[HISS] Si4O5N2/Si(001) interface, Si dangling bond (backed by three Si, a centre of the Pb family) near the interface, 0.9 Å into the Si from interface 1, total charge 0, reaction: Si-H + HF → Si-F + H2 (remark: one path at one site in one model; the reactants have a lower arrangement; not checked against measurements): initial-state energy relative to the isolated neutral passivated site and gas-phase HF = 0.69 eV
[DFT-r2SCAN] SiO2 on biaxially strained Si0.75Ge0.25(001) (in-plane lattice constant of Si), Si dangling bond (backed by two Si and one Ge, a centre of the Pb family) near the interface, 0.9 Å into the Si0.75Ge0.25 from interface 1, total charge 0, reaction: Si-H + HF → Si-F + H2 (remark: one path at one site in one model; not checked against measurements): initial-state energy relative to the isolated neutral passivated site and gas-phase HF = -0.34 eV, TS energy vs. isolated neutral passivated site + HF(g) = 1.18 eV, reaction energy from isolated reactants to isolated products = -0.98 eV